Simulation summary

vdW-DF3-opt2 predicts that the (110) surface of Ti2NbC2N [I4mm] (13.0 Å film) has a near-Fermi-level density of states (DOS, window half-width ≈ 0.2 eV) of 0.374 states/eV per atom.